When orthorhombic Ti3Ba4O10 (#42) is calculated with DFT-r2SCAN, the E_form is -3.35 eV atom⁻¹.